Task: estimate the PET-OMat-S (machine-learned potential) result for MoRu2Cu (P4/mmm).
Answer: bulk modulus K 241 GPa

Task: estimate the DFT (PBEsol) result for ordered Sc0.25Ga0.25Al0.5N (P3m1).
Answer: bulk modulus K 179 GPa

Q: What does DFT (PBEsol) give for BaMgPt2Si (I-4m2)?
A: The bulk modulus K is 91 GPa.

Q: What does DFT (PBEsol) give for Ga5AlSb4As2 (P3m1)?
A: The bulk modulus K is 53 GPa.